{"compound": "(01-12) Zr3N surface", "space_group": "R-3c", "method": "r²SCAN", "surface energy σ [J/m2]": 1.95}
{"compound": "ordered Mg0.25Cd0.25Zn0.5O", "space_group": "I-42m", "method": "r²SCAN", "electron density-of-states effective mass [m₀]": 0.23, "valence-band DOS effective mass [m₀]": 2.01, "minimum energy separation to the next conduction band for states near the CBM [eV]": 4.32, "electron effective mass in the lightest direction [m₀]": 0.23, "electron effective mass in the heaviest direction [m₀]": 0.24, "abs(Ec↑ − Ec↓) [eV]": 0.00}